Computed values

## Co2Pd [Immm], -1.5% biaxial strain in the (001) plane
GGA-PBEsol results
remark: doubtful
E(ε) − E(0): 6.336 meV atom⁻¹